DFT results

LDA run on FeCoMnNi (space group Pmmm), +2% uniaxial strain along [100], other dimensions held finished: calculated band gap Eg = 0.00 eV
PBEsol run on ordered K₀.₅Rb₀.₅H (space group P4/mmm) finished: calculated band gap Eg = 2.12 eV
HSE06@PBE run on HfSn2SiO8 (space group Cmm2), -2.25% uniaxial strain along [010], other dimensions held finished: calculated direct gap Eg,dir = 3.928 eV
PBEsol run on Cr₃Mn₃Zn₂C₂ (space group P4̄m2) finished: net magnetization = 1.09 μ_B/atom
LDA run on In4AlPSb4 (space group P4mm) finished: enthalpy of formation = 0.11 eV atom⁻¹
revTPSS run on Na2TaNbO6 (space group Fm-3m) finished: electron effective mass m* = 0.40 m_0
PBE+D3(BJ) run on CsRbAuInCl₆ (space group F4̄3m) finished: atomic volume = 28.6 A^3/atom
PBE run on rocksalt cadmium oxide finished: Hill-averaged shear modulus GH = 45.00 GPa, Hill-averaged Young's modulus = 120.7 GPa, C11 = 183.9 GPa, C12 = 98.18 GPa, C44 = 46.50 GPa, ν_VRH = 0.341
r2SCAN run on B₃P₂As (space group I4̄m2), -0.5% [100] uniaxial strain (remark: without LO-TO splitting) finished: highest phonon wavenumber at q = 0 (without LO–TO splitting) = 796 cm⁻¹
PBEsol run on Ba₂TiZrO₆ (space group P4mm) (remark: without LO-TO splitting) finished: highest phonon wavenumber at q = 0 (without LO–TO splitting) = 747 cm⁻¹
PET-OMat-S (machine-learned potential) run on ordered HgS₀.₁₂₅Te₀.₈₇₅ (space group Pmmm) finished: lowest zone-center optical phonon frequency (negative if imaginary) = -77.42 cm⁻¹
PBEsol run on PbGeC2 (space group P3m1) finished: Hill-averaged shear modulus GH = 88.05 GPa, Hill-averaged Young's modulus = 215.6 GPa, C11 = 252.7 GPa, C12 = 72.50 GPa, C13 = 52.79 GPa, C33 = 313.1 GPa
r2SCAN+SOC run on Hf₃W₃C₅ (space group Cm) finished: calculated band gap Eg = 0.00 eV
PBE0@PBE run on In₂GaAlN₄ (space group Pm) finished: calculated band gap Eg = 2.39 eV
PBEsol run on ZrW₃TiC₅ (space group R3m), at 12 GPa finished: lattice parameter a = 3.076 Å, unit cell dimension c = 37.56 Å, ρ_calc = 12.15 g cm⁻³, average nearest-neighbour interatomic distance = 2.153 Å, shortest W–neighbor distance in the first coordination shell = 2.139 Å, longest W bond length in the first coordination shell = 2.171 Å
PBE+U run on GdRhPdSi₂ (space group P4/nmm) finished: largest atomic spin magnetic moment = 6.910 μ_B
PBE run on akimotoite (MgSiO3) (space group R-3) finished: lattice parameter a = 4.782 Å, unit cell dimension c = 13.70 Å, ρ_calc = 3.686 g cm⁻³, average nearest-neighbour interatomic distance = 1.829 Å; vs measured: a = 4.746, c = 13.511 Å (akimotoite (ilmenite type), 298 K, X-ray diffraction), density 3.8 g/cm³ (akimotoite)
SevenNet-l3i5 (machine-learned potential) run on Co3PtGeSi3 (space group R3) (remark: without LO-TO splitting) finished: highest phonon wavenumber at q = 0 (without LO–TO splitting) = 378 cm⁻¹
PET-OMat-S (machine-learned potential) run on CoPtGeSi (space group Pm), -1.5% biaxial strain parallel to (001) finished: atomic volume = 14.2 A^3/atom
rev-vdW-DF2 run on WMoSe₂Te₂ (space group P6̄m2) finished: calculated band gap Eg = 0.76 eV
PBEsol run on ordered Sn₁.₅Ge₀.₅C (space group I4̄m2), +1.5% [110] uniaxial strain (remark: doubtful) finished: density of states within about 0.2 eV of the Fermi energy = 0.095 states/eV per atom
PBE run on EuBi₂O₄Br (space group P4/mmm), -2.4% biaxial strain parallel to (001) finished: calculated band gap Eg = 0.00 eV
MACE-MPA-0 (machine-learned potential) run on KScO2 (space group R-3m), +1.6% biaxial strain in the (0001) plane finished: atomic volume = 14.5 A^3/atom
LDA run on Mo₂Al (space group Fm3̄m) finished: density of states within about 0.2 eV of the Fermi energy = 1.310 states/eV per atom, mean Fermi velocity ⟨vF⟩ = 3.251 10⁵ m/s